First-principles data

Compound & Space group & System & Functional & Result & measured \\
\hline
Sb2Se2Te & R-3m & +4.5% shear strain between [11-20] and [0001] & LDA & lowest Γ-point phonon frequency excluding acoustic modes (imaginary reported as negative) 54.26 cm-1 & - \\
InGaZnO4 & R3m & - & r2SCAN & calculated energy band gap 1.72 eV & InGaZnO4 (R-3m): band gap 3.5 eV (single crystal) \\